Crystal	Symmetry	Theory	Remark	Energy of mixing from AuCu2PSe4 and AuLi2PSe4 in the I-42m structure [meV/atom]
CuLiAuPSe4	#82	HSEsol	doubtful: the cell and its end members may not have kept one structure	0.667